Computed values

C3 Nb1 Ta1 W1 in I4mm, no. 107; r²SCAN (remark: doubtful: it includes the strain energy of another functional's geometry); formation energy: -0.39 eV per atom
C1 Hf1 Si1 Sn1 in P3m1, no. 156; rVV10; volume: 18.4 Å³ per atom